Relaxed structures from a DFT study of the In vacancy at the In core of the perfect 60° dislocation in InP (F-43m)

They can include metastable forms and reference structures, such as a clean host or a free molecule. Learned potentials proposed many of the starting structures, and made any amorphous part.

The defect in the dipole's cell (In287P288, charge +1), relaxed in r2SCAN:
575
Lattice="19.6787 -20.5315 -0.9592 23.5939 20.5315 0.4259 0 0 16.707" pbc="T T T"
P 25.821 -0.419 -0.293
In 28.162 0.508 -0.303
P 23.96 -3.816 -0.053
In 19.054 -2.967 -0.063
P 16.712 -3.875 0.041
In 26.368 -2.944 -0.048
P 21.726 -7.237 0.127
P 29.091 -7.158 0.141
In 24.132 -6.38 0.096
P 31.581 -3.538 0.087
P 21.495 -17.532 0.212
In 23.958 -16.65 0.205
P 24.13 -14.081 0.224
In 26.577 -13.243 0.232
P 26.641 -10.652 0.194
In 21.782 -9.8 0.201
In 29.074 -9.781 0.224
In 16.906 -6.414 0.207
In 31.514 -6.205 0.202
P 11.412 -0.626 0.238
In 16.773 -16.676 0.274
P 16.935 -14.123 0.335
In 19.338 -13.233 0.261
P 19.38 -10.676 0.26
In 14.618 -9.847 0.393
P 14.547 -7.318 0.405
In 34.18 -2.886 0.405
P 12.227 -10.713 0.526
In 12.057 -3.078 0.453
In 9.824 -6.612 0.64
P 42.097 -0.459 0.593
In 37.355 0.439 0.645
P 34.842 -0.379 0.733
P 7.41 -7.338 0.766
P 9.798 -4.126 0.801
P 37.946 2.956 0.775
In 33.657 4.125 0.81
In 5.35 -2.932 0.931
In 35.849 7.309 0.87
P 33.388 6.58 0.962
P 6.025 -0.444 1.14
In 1.287 0.467 1.109
In 31.015 10.681 1.11
In 8.562 0.39 1.165
P 9.204 2.905 1.196
P 28.638 9.819 1.227
In 11.789 3.615 1.283
P 11.768 6.265 1.26
P 26.315 6.439 1.326
In 14.184 7.217 1.328
In 28.691 7.288 1.25
P 14.205 9.836 1.263
P 21.484 9.819 1.349
In 16.641 10.681 1.331
In 23.881 10.698 1.319
P 16.721 13.267 1.332
P 23.949 13.252 1.348
In 26.347 14.144 1.302
In 26.472 3.909 1.438
P 19.115 6.395 1.393
In 21.516 7.259 1.384
In 19.168 14.099 1.37
P 19.389 16.662 1.435
P 26.54 16.694 1.394
In 21.848 17.547 1.439
P 14.92 -0.551 1.472
P 16.858 2.961 1.453
P 24.137 2.972 1.498
In 19.265 3.83 1.489
In 17.262 0.409 1.639
P 22.173 -0.45 1.737
In 24.535 0.439 1.744
P 31.213 1.615 1.699
P 29.678 -0.006 1.78
P 20.289 -3.839 2.044
In 22.672 -2.978 2.008
P 27.78 -3.634 2.071
In 15.497 -3.002 2.11
In 30.248 -2.693 2.124
P 25.422 -7.175 2.193
In 20.49 -6.391 2.206
In 27.85 -6.267 2.207
P 17.903 -17.57 2.345
In 20.333 -16.652 2.302
P 20.518 -14.091 2.342
In 22.94 -13.209 2.311
P 30.274 -10.708 2.321
P 23.007 -10.637 2.289
In 18.185 -9.817 2.35
In 25.432 -9.767 2.273
P 18.111 -7.27 2.294
P 32.728 -7.145 2.308
In 15.783 -13.233 2.428
P 15.798 -10.695 2.469
In 13.353 -6.483 2.508
In 35.199 -6.37 2.455
P 13.217 -3.962 2.517
P 35.368 -3.79 2.506
In 11.031 -9.927 2.64
In 37.884 -2.994 2.564
In 33.59 0.828 2.647
P 11.006 -7.418 2.708
P 38.481 -0.474 2.706
In 40.954 0.434 2.681
In 6.284 -6.442 2.872
In 8.769 -3.172 2.918
In 36.858 3.93 2.851
P 6.369 -3.909 2.999
P 34.383 3.215 2.993
P 36.974 6.452 2.953
In 32.206 7.314 3.115
P 2.425 -0.429 3.188
In 4.899 0.467 3.223
P 5.464 2.998 3.249
In 30.077 3.569 3.189
P 29.935 6.208 3.184
P 32.205 9.831 3.169
P 9.516 -0.73 3.284
In 7.979 3.805 3.278
P 8.098 6.393 3.283
In 10.563 7.198 3.335
In 27.458 10.706 3.315
In 13.002 10.757 3.335
In 13.553 0.264 3.436
P 13.135 2.848 3.394
P 15.45 6.377 3.432
In 25.109 7.287 3.421
P 17.859 9.817 3.425
P 25.072 9.833 3.397
In 20.279 10.671 3.439
P 27.486 13.244 3.373
In 22.778 14.115 3.444
P 27.653 2.999 3.509
In 15.552 3.788 3.509
P 22.735 6.401 3.476
In 17.872 7.24 3.472
P 20.361 13.237 3.453
P 23.003 16.67 3.516
In 25.426 17.585 3.494
P 20.526 2.975 3.595
In 22.905 3.848 3.571
P 25.794 -0.465 3.844
P 18.546 -0.449 3.769
In 20.918 0.431 3.789
In 28.112 0.503 3.783
P 23.95 -3.834 4.117
In 19.054 -2.966 4.112
In 26.361 -2.974 4.131
P 16.712 -3.871 4.216
P 21.719 -7.245 4.298
P 29.092 -7.155 4.313
In 24.125 -6.394 4.268
P 31.579 -3.531 4.28
P 21.495 -17.533 4.38
In 16.748 -16.677 4.422
In 23.958 -16.65 4.376
P 24.13 -14.08 4.397
In 19.33 -13.237 4.432
In 26.577 -13.243 4.404
P 19.375 -10.679 4.433
P 26.642 -10.651 4.368
In 21.777 -9.807 4.373
In 29.074 -9.78 4.391
In 16.909 -6.408 4.381
In 31.516 -6.201 4.367
P 11.414 -0.631 4.414
P 16.927 -14.124 4.503
In 14.625 -9.834 4.571
P 14.552 -7.308 4.583
In 12.057 -3.083 4.627
In 34.163 -2.828 4.568
P 12.244 -10.698 4.711
P 42.103 -0.463 4.748
P 34.698 -0.28 4.724
In 37.266 0.457 4.736
In 9.822 -6.619 4.814
P 7.409 -7.35 4.935
P 37.915 2.958 4.914
P 9.798 -4.131 4.976
In 5.352 -2.932 5.106
In 35.856 7.324 5.071
In 33.397 4.114 5.194
P 33.436 6.605 5.193
P 6.025 -0.445 5.314
In 8.561 0.391 5.34
In 1.29 0.466 5.276
In 28.722 7.217 5.265
P 28.646 9.77 5.347
In 31.012 10.666 5.271
P 9.205 2.906 5.371
P 31.086 3.187 5.449
P 11.77 6.265 5.436
P 14.206 9.837 5.438
In 11.791 3.616 5.46
P 26.33 6.416 5.488
In 14.186 7.218 5.504
P 21.487 9.817 5.526
In 16.642 10.681 5.507
In 23.884 10.695 5.49
P 16.723 13.267 5.501
P 23.951 13.25 5.524
In 19.171 14.098 5.543
In 26.349 14.142 5.473
P 14.922 -0.545 5.649
P 16.86 2.963 5.63
In 26.462 3.88 5.591
P 19.117 6.395 5.57
In 21.519 7.256 5.562
P 19.39 16.661 5.604
P 26.542 16.692 5.569
In 21.849 17.545 5.61
P 24.121 2.962 5.67
In 19.267 3.83 5.665
In 17.264 0.411 5.815
P 22.176 -0.455 5.906
P 29.317 -0.415 5.933
In 24.542 0.431 5.897
P 20.288 -3.84 6.218
In 22.671 -2.982 6.181
P 27.683 -3.797 6.255
In 15.501 -2.994 6.286
In 30.12 -2.883 6.315
P 25.374 -7.237 6.37
In 20.492 -6.391 6.381
In 27.795 -6.374 6.392
In 31.375 0.872 6.413
P 17.89 -17.566 6.497
In 20.323 -16.659 6.466
P 20.509 -14.1 6.513
In 22.929 -13.228 6.485
P 22.986 -10.661 6.464
P 30.273 -10.706 6.492
In 18.192 -9.812 6.526
In 25.409 -9.812 6.451
P 18.112 -7.266 6.469
P 32.727 -7.141 6.479
In 15.806 -13.223 6.609
P 15.808 -10.687 6.646
In 35.197 -6.359 6.613
P 35.376 -3.769 6.646
In 13.364 -6.467 6.685
P 13.221 -3.949 6.696
In 37.894 -2.976 6.729
In 11.052 -9.893 6.817
P 38.461 -0.451 6.796
In 40.944 0.439 6.817
P 11.017 -7.389 6.887
In 6.285 -6.445 7.04
In 34.025 0.668 7.046
In 36.943 3.933 7.049
In 8.772 -3.172 7.093
P 37.011 6.456 7.136
P 6.371 -3.911 7.172
P 34.562 3.15 7.191
In 32.252 7.4 7.298
P 2.425 -0.429 7.359
In 4.898 0.468 7.395
P 5.463 2.999 7.421
P 29.859 6.596 7.444
P 32.22 9.906 7.356
In 27.47 10.678 7.449
P 9.517 -0.727 7.459
In 7.978 3.805 7.452
In 29.872 4.104 7.465
P 8.096 6.393 7.457
In 10.563 7.199 7.509
In 13.001 10.76 7.509
P 27.492 13.225 7.533
In 13.556 0.268 7.613
P 13.138 2.851 7.572
P 15.452 6.378 7.609
P 22.748 6.398 7.649
In 17.875 7.24 7.649
In 25.128 7.283 7.581
P 17.862 9.818 7.6
P 25.077 9.828 7.567
In 20.282 10.671 7.615
P 20.362 13.237 7.629
In 22.779 14.116 7.619
P 27.632 3.009 7.696
In 15.557 3.79 7.688
In 22.903 3.844 7.746
P 23.002 16.672 7.691
In 25.425 17.585 7.666
P 20.524 2.973 7.773
P 18.549 -0.448 7.945
P 25.745 -0.474 8.033
In 20.924 0.429 7.962
In 28.056 0.49 7.98
P 23.932 -3.845 8.297
In 19.056 -2.966 8.287
In 26.341 -2.992 8.306
In 24.116 -6.405 8.447
P 16.713 -3.87 8.393
P 21.488 -17.533 8.55
In 23.953 -16.655 8.55
P 26.637 -10.666 8.546
P 21.71 -7.25 8.477
P 29.087 -7.186 8.495
P 31.572 -3.566 8.455
In 16.807 -16.672 8.615
P 24.125 -14.087 8.573
In 26.574 -13.254 8.582
In 19.346 -13.233 8.611
P 19.378 -10.678 8.611
In 21.777 -9.81 8.552
In 29.072 -9.801 8.573
In 16.912 -6.407 8.558
In 31.513 -6.224 8.55
P 11.413 -0.62 8.592
P 16.95 -14.12 8.683
In 14.63 -9.833 8.746
P 14.555 -7.307 8.759
In 12.061 -3.071 8.807
In 34.199 -2.906 8.752
P 12.25 -10.7 8.885
P 42.091 -0.451 8.902
In 9.829 -6.601 8.993
P 35.036 -0.442 9.041
In 37.483 0.436 8.959
P 7.413 -7.315 9.119
P 38.006 2.957 9.111
P 9.802 -4.116 9.156
In 35.863 7.319 9.237
In 5.351 -2.931 9.277
In 33.45 4.072 9.29
In 1.284 0.466 9.443
P 33.448 6.576 9.351
P 6.021 -0.442 9.49
In 8.559 0.392 9.515
P 9.202 2.907 9.546
P 31.095 3.196 9.484
In 28.646 7.382 9.544
In 31.017 10.705 9.458
In 11.789 3.617 9.635
P 11.768 6.266 9.611
P 14.205 9.838 9.612
P 28.621 9.897 9.569
In 26.354 14.135 9.635
P 19.124 6.397 9.747
P 26.311 6.428 9.681
In 14.184 7.219 9.679
In 21.528 7.256 9.735
P 21.493 9.818 9.702
In 16.641 10.686 9.676
In 23.892 10.695 9.664
P 16.719 13.274 9.666
P 23.953 13.251 9.699
In 19.167 14.105 9.714
P 26.542 16.688 9.739
P 14.927 -0.542 9.827
P 16.868 2.966 9.81
In 19.278 3.832 9.848
In 26.434 3.886 9.768
P 19.39 16.671 9.772
In 21.85 17.554 9.783
P 24.103 2.961 9.86
In 17.271 0.414 9.994
P 22.162 -0.459 10.092
P 29.312 -0.42 10.101
In 24.523 0.428 10.092
In 31.434 0.833 10.328
P 20.282 -3.843 10.398
P 27.677 -3.802 10.429
In 22.663 -2.986 10.36
P 25.371 -7.24 10.548
In 15.505 -2.992 10.464
In 30.115 -2.898 10.481
P 22.987 -10.661 10.643
In 25.409 -9.815 10.628
P 18.11 -7.267 10.647
In 20.489 -6.393 10.56
In 27.793 -6.381 10.565
P 17.93 -17.566 10.695
In 20.351 -16.655 10.654
P 20.518 -14.097 10.696
In 22.936 -13.227 10.665
P 30.271 -10.719 10.675
In 18.194 -9.812 10.704
P 32.725 -7.16 10.662
In 15.815 -13.224 10.781
P 15.811 -10.688 10.822
In 35.2 -6.397 10.803
P 35.389 -3.82 10.847
In 13.368 -6.464 10.861
P 13.224 -3.945 10.873
In 37.904 -2.996 10.914
In 11.057 -9.891 10.986
P 38.575 -0.49 11.036
In 41.017 0.436 11.024
P 11.02 -7.387 11.063
In 34.05 0.658 11.146
In 6.284 -6.423 11.223
In 36.959 3.927 11.208
In 8.771 -3.161 11.272
P 34.573 3.143 11.335
P 37.022 6.451 11.302
P 6.368 -3.893 11.352
In 32.26 7.397 11.439
P 2.41 -0.427 11.536
P 32.225 9.902 11.526
P 9.517 -0.72 11.638
In 4.888 0.465 11.572
P 5.456 2.996 11.599
In 7.973 3.8 11.63
In 29.91 4.066 11.556
P 8.093 6.387 11.636
P 29.874 6.57 11.614
P 13.136 2.854 11.747
In 10.56 7.19 11.688
In 12.999 10.747 11.688
In 27.441 10.742 11.668
P 27.482 13.274 11.73
In 13.556 0.271 11.788
P 15.451 6.382 11.785
P 22.742 6.402 11.836
In 17.874 7.246 11.822
In 25.115 7.29 11.771
P 17.86 9.825 11.773
P 25.071 9.837 11.755
In 20.282 10.678 11.787
P 20.36 13.245 11.803
In 22.779 14.122 11.793
In 25.427 17.582 11.842
P 27.655 3.018 11.861
In 15.555 3.793 11.862
In 22.918 3.85 11.945
P 22.999 16.68 11.867
P 20.537 2.977 11.963
P 18.553 -0.445 12.129
P 25.771 -0.464 12.211
In 20.928 0.432 12.151
In 28.088 0.503 12.16
P 23.934 -3.839 12.474
In 19.058 -2.964 12.468
In 26.344 -2.987 12.481
In 24.116 -6.401 12.624
P 16.716 -3.868 12.572
P 31.572 -3.567 12.625
P 21.496 -17.534 12.743
In 23.958 -16.655 12.735
P 26.637 -10.665 12.725
In 21.777 -9.808 12.73
P 21.711 -7.248 12.655
P 29.087 -7.184 12.671
In 16.914 -6.406 12.737
In 31.513 -6.225 12.727
In 16.812 -16.672 12.793
P 24.128 -14.087 12.754
In 26.576 -13.253 12.761
In 19.345 -13.233 12.79
P 19.377 -10.677 12.79
In 29.072 -9.8 12.751
P 11.415 -0.617 12.768
P 16.947 -14.12 12.862
In 14.633 -9.832 12.921
P 14.557 -7.306 12.936
In 34.199 -2.915 12.927
In 12.062 -3.069 12.983
P 12.252 -10.7 13.056
P 42.104 -0.456 13.127
In 37.484 0.428 13.127
In 9.83 -6.599 13.167
P 35.029 -0.446 13.173
P 7.413 -7.311 13.292
P 9.802 -4.114 13.331
P 38.006 2.952 13.281
In 33.466 4.082 13.411
In 35.878 7.322 13.398
In 5.348 -2.928 13.463
P 33.459 6.579 13.498
In 1.293 0.464 13.64
P 31.134 3.138 13.607
In 31.021 10.712 13.623
P 6.017 -0.44 13.669
In 8.555 0.392 13.695
P 9.2 2.907 13.726
In 28.658 7.381 13.702
P 28.628 9.894 13.747
In 11.787 3.615 13.813
P 11.767 6.264 13.791
P 14.204 9.836 13.794
In 23.881 10.704 13.846
In 26.346 14.149 13.838
P 19.115 6.4 13.923
P 26.325 6.433 13.863
In 14.183 7.217 13.857
In 21.517 7.262 13.916
P 21.485 9.823 13.879
In 16.642 10.678 13.86
P 16.722 13.264 13.86
P 23.948 13.258 13.878
In 19.169 14.1 13.898
P 26.538 16.699 13.926
P 14.923 -0.544 14.003
P 16.86 2.965 13.985
In 19.267 3.835 14.022
In 26.491 3.894 13.958
P 19.392 16.665 13.965
In 21.852 17.551 13.967
P 24.155 2.971 14.055
In 17.265 0.413 14.171
P 22.192 -0.443 14.276
P 29.31 -0.412 14.3
In 24.564 0.435 14.28
In 22.675 -2.974 14.541
P 20.292 -3.835 14.577
P 27.681 -3.791 14.605
In 15.503 -2.993 14.642
In 30.12 -2.888 14.648
P 25.374 -7.232 14.725
In 20.495 -6.388 14.739
In 27.794 -6.369 14.738
In 31.42 0.818 14.656
In 20.335 -16.658 14.838
In 22.933 -13.226 14.843
P 22.988 -10.659 14.821
In 25.409 -9.808 14.804
P 18.114 -7.265 14.827
P 32.726 -7.146 14.844
P 17.905 -17.568 14.887
P 20.513 -14.099 14.875
P 30.272 -10.708 14.856
In 18.192 -9.812 14.883
In 15.808 -13.225 14.96
P 15.806 -10.69 15
In 13.368 -6.464 15.037
In 35.2 -6.382 14.987
P 13.222 -3.947 15.049
P 35.383 -3.799 15.038
In 37.897 -2.987 15.098
In 11.06 -9.884 15.155
P 11.019 -7.383 15.238
In 40.966 0.436 15.223
P 38.495 -0.468 15.26
In 34.051 0.6 15.283
In 6.284 -6.439 15.405
In 8.769 -3.17 15.45
P 34.572 3.1 15.446
In 36.976 3.928 15.377
P 6.368 -3.905 15.531
In 29.873 4.159 15.493
P 37.006 6.45 15.48
In 32.288 7.43 15.57
P 2.423 -0.426 15.726
P 32.226 9.923 15.697
P 9.514 -0.727 15.814
In 4.897 0.468 15.757
P 5.463 2.999 15.782
In 7.978 3.805 15.811
P 8.096 6.393 15.816
P 29.905 6.605 15.803
P 13.133 2.849 15.925
In 10.562 7.198 15.868
In 25.113 7.296 15.949
P 25.068 9.84 15.93
In 27.454 10.706 15.866
In 13 10.756 15.868
P 27.486 13.246 15.912
In 13.553 0.265 15.966
In 15.551 3.789 16.04
P 15.448 6.378 15.963
P 22.739 6.405 16.007
In 17.87 7.242 16.002
P 17.859 9.818 15.956
In 20.278 10.674 15.968
P 20.36 13.24 15.985
In 22.776 14.119 15.976
P 22.999 16.675 16.049
In 25.423 17.588 16.027
P 20.528 2.976 16.129
P 27.753 3.03 16.094
In 22.906 3.853 16.114
P 18.549 -0.449 16.301
In 20.922 0.432 16.321
